With DFT (PBEsol), we obtain for sodium lanthanum titanate (NaLaTi2O6) [No. 121] ([110]–[001] shear strain: +4.5%) (remark: doubtful) a hole effective mass (harmonic mean over directions) of 1.919 m_0.
With rev-vdW-DF2, we obtain for ordered W0.25Mo0.75O3 [No. 6] (under uniaxial strain of +1.2% in the [100] direction) a hole effective mass (harmonic mean over directions) of 1.786 m_0, a strain-induced change in total energy of 0.867 meV/atom and a σ_uniaxial (tensile > 0) of 1.907 GPa.
With DFT (PBE), we obtain for ScInGa2O6 [No. 8] (biaxially strained by -1% in the (001) plane) (remark: doubtful) a hole effective mass (harmonic mean over directions) of 4.103 m_0.
Calculations on Pb2CdI6 [No. 156] with DFT-LDA yield a hole effective mass (harmonic mean over directions) of 0.783 m_0.
With r2SCAN meta-GGA, we obtain for CuGaSiO4 [No. 24] (3 GPa) (remark: doubtful) a hole effective mass (harmonic mean over directions) of 7.985 m_0.
Calculations on LuScIn2N4 [No. 8] with DFT (PBE) (remark: doubtful) yield a hole effective mass (harmonic mean over directions) of 0.355 m_0.
With GLLB-SC, we obtain for gallium phosphide (GaP) (biaxially strained by -1.2% in the (001) plane) a hole effective mass (harmonic mean over directions) of 0.236 m_0. In experiments on unstrained GaP (zincblende, F-43m), the hole mass is 0.5 m_e (300 K).
Calculations on MgY2Te4 [No. 187] with DFT-LDA yield a hole effective mass (harmonic mean over directions) of 0.642 m_0.
Calculations on Ba2SrHf3O9 [No. 123] with DFT (PBE) (remark: doubtful) yield a hole effective mass (harmonic mean over directions) of 1.392 m_0.
Calculations on KInSe2 [No. 122] (biaxially strained by -1% in the (001) plane) with DFT (PBE) yield a hole effective mass (harmonic mean over directions) of 0.686 m_0, a strain-induced change in total energy of 0.670 meV/atom and a half-trace of the in-plane stress tensor (compression negative) of -0.309 GPa.
With DFT (PBE), we obtain for KInS2 [R-3m] (on the lattice of KLuS2) a hole effective mass (harmonic mean over directions) of 0.736 m_0.
With DFT (PBEsol), we obtain for LiScAs2O7 [No. 5] a hole effective mass (harmonic mean over directions) of 3.711 m_0.
Calculations on tantalum pentoxide (Ta2O5) [No. 65] (ε = +3% along [100], all other strain components zero) with DFT (PBE) yield a hole effective mass (harmonic mean over directions) of 2.312 m_0, a strain-induced change in total energy of 12.89 meV/atom and a σ_uniaxial (tensile > 0) of 9.776 GPa.
With rVV10, we obtain for SnGeSeTe [No. 160] (remark: doubtful) a hole effective mass (harmonic mean over directions) of 0.221 m_0.
Calculations on AgCuS [Cmcm] (at 5 GPa) with DFT (PBEsol) (remark: doubtful) yield a hole effective mass (harmonic mean over directions) of 0.341 m_0.
Calculations on Li2Co3TaO8 [No. 166] (ε = +2% along [0001], all other strain components zero) with DFT (PBE) yield a hole effective mass (harmonic mean over directions) of 2.464 m_0.